Calculated properties

Hg2SnF3 in R-3m
functional: r²SCAN+rVV10, for the best-conducting or the mean polarisation
lowest plasmon energy for the electric field along the most conductive direction or averaged over directions: 3.12 eV

PtCdSn in Pnma, No. 62
functional: r²SCAN, for the best-conducting or the mean polarisation
lowest plasmon energy for the electric field along the most conductive direction or averaged over directions: 12.71 eV

SrGa2Al2 in I4/mmm, No. 139
functional: r²SCAN, for the best-conducting or the mean polarisation
lowest plasmon energy for the electric field along the most conductive direction or averaged over directions: 13.32 eV

BaBiI in P4/nmm
functional: r²SCAN+rVV10, for the best-conducting or the mean polarisation
lowest plasmon energy for the electric field along the most conductive direction or averaged over directions: 2.30 eV

SrAc2Te2Se in Immm
functional: r²SCAN+rVV10, for the best-conducting or the mean polarisation
lowest plasmon energy for the electric field along the most conductive direction or averaged over directions: 1.89 eV

Y2C2I in C2/m, No. 12
functional: r²SCAN+rVV10, for the best-conducting or the mean polarisation
lowest plasmon energy for the electric field along the most conductive direction or averaged over directions: 16.00 eV

LiReO3 in R3c, No. 161
functional: r²SCAN, for the best-conducting or the mean polarisation
lowest plasmon energy for the electric field along the most conductive direction or averaged over directions: 2.60 eV

W3SiP2 in Amm2, No. 38, wavelength: 633, thickness: 10
functional: r²SCAN, for the best-conducting or the mean polarisation
lowest plasmon energy for the electric field along the most conductive direction or averaged over directions: 23.27 eV

BaPdO2 in P4/mmm, No. 123
functional: r²SCAN, for the best-conducting or the mean polarisation
lowest plasmon energy for the electric field along the most conductive direction or averaged over directions: 1.08 eV

CaMgCu in Pnma, No. 62
functional: r²SCAN+rVV10, for the best-conducting or the mean polarisation
lowest plasmon energy for the electric field along the most conductive direction or averaged over directions: 10.92 eV

LiPdGa in F-43m, No. 216
functional: r²SCAN, for the best-conducting or the mean polarisation
lowest plasmon energy for the electric field along the most conductive direction or averaged over directions: 8.03 eV

Zr2NCl2 in P-3m1, No. 164
functional: r²SCAN, for the best-conducting or the mean polarisation
lowest plasmon energy for the electric field along the most conductive direction or averaged over directions: 11.52 eV

Y2ZnO2 in I4/mmm
functional: r²SCAN, for the best-conducting or the mean polarisation
lowest plasmon energy for the electric field along the most conductive direction or averaged over directions: 3.34 eV

ZrSnTe in P4/nmm, No. 129, wavelength: 633, thickness: 10
functional: r²SCAN+rVV10, for the best-conducting or the mean polarisation
lowest plasmon energy for the electric field along the most conductive direction or averaged over directions: 17.39 eV

PdPtAl4 in P4/mmm, No. 123
functional: r²SCAN, for the best-conducting or the mean polarisation
lowest plasmon energy for the electric field along the most conductive direction or averaged over directions: 3.01 eV

Sc3ZnC4 in Immm, wavelength: 633, thickness: 10
functional: PBE, for the best-conducting or the mean polarisation
lowest plasmon energy for the electric field along the most conductive direction or averaged over directions: 11.85 eV

LiNiIn2 in Fm-3m
functional: r²SCAN, for the best-conducting or the mean polarisation
lowest plasmon energy for the electric field along the most conductive direction or averaged over directions: 11.99 eV

NaCu2S2 in Pnnm, No. 58
functional: r²SCAN, for the best-conducting or the mean polarisation
lowest plasmon energy for the electric field along the most conductive direction or averaged over directions: 2.04 eV

Li2ZnIn2 in P4/m, No. 83, wavelength: 300, thickness: 10
functional: r²SCAN, for the best-conducting or the mean polarisation
lowest plasmon energy for the electric field along the most conductive direction or averaged over directions: 11.70 eV

Sr3Bi4I2 in I4/mmm, No. 139
functional: r²SCAN, for the best-conducting or the mean polarisation
lowest plasmon energy for the electric field along the most conductive direction or averaged over directions: 3.05 eV

ScRuP in P-62m, No. 189, wavelength: 633, thickness: 10
functional: r²SCAN+rVV10, for the best-conducting or the mean polarisation
lowest plasmon energy for the electric field along the most conductive direction or averaged over directions: 20.48 eV
photon energy at which the interband ε2 reaches 1 for the best-conducting or the mean polarization: 0.39 eV

LuNiGa2 in Cmcm, No. 63
functional: r²SCAN, for the best-conducting or the mean polarisation
remark: above a zero of ε1 at 1.28 eV that is too damped to count
lowest plasmon energy for the electric field along the most conductive direction or averaged over directions: 14.92 eV

SrRh4Zn6 in P-6m2, No. 187, wavelength: 633, thickness: 10
functional: PBEsol, for the best-conducting or the mean polarisation
lowest plasmon energy for the electric field along the most conductive direction or averaged over directions: 12.30 eV

CaAuBi in F-43m
functional: r²SCAN, for the best-conducting or the mean polarisation
lowest plasmon energy for the electric field along the most conductive direction or averaged over directions: 11.69 eV

Mg5HfAl2B4 in P-6m2, No. 187, wavelength: 532, thickness: 10
functional: PBEsol, for the best-conducting or the mean polarisation
lowest plasmon energy for the electric field along the most conductive direction or averaged over directions: 15.97 eV

BaAl3Ge in I4mm, No. 107, wavelength: 200, thickness: 10
functional: r²SCAN, for the best-conducting or the mean polarisation
lowest plasmon energy for the electric field along the most conductive direction or averaged over directions: 12.44 eV

BaCuSi in P63/mmc, No. 194
functional: r²SCAN+rVV10, for the best-conducting or the mean polarisation
remark: above a zero of ε1 at 0.89 eV that is too damped to count
lowest plasmon energy for the electric field along the most conductive direction or averaged over directions: 2.75 eV

MgGe2 in Cmcm
functional: r²SCAN, for the best-conducting or the mean polarisation
lowest plasmon energy for the electric field along the most conductive direction or averaged over directions: 15.80 eV

PdGe in Pm-3m
functional: r²SCAN, for the best-conducting or the mean polarisation
lowest plasmon energy for the electric field along the most conductive direction or averaged over directions: 2.87 eV

LuCoGa5 in P4/mmm
functional: r²SCAN, for the best-conducting or the mean polarisation
lowest plasmon energy for the electric field along the most conductive direction or averaged over directions: 15.08 eV

Mg2Zn in I4/mmm
functional: r²SCAN, for the best-conducting or the mean polarisation
lowest plasmon energy for the electric field along the most conductive direction or averaged over directions: 11.63 eV

Li2In3 in P4/nmm, No. 129
functional: r²SCAN, for the best-conducting or the mean polarisation
lowest plasmon energy for the electric field along the most conductive direction or averaged over directions: 11.46 eV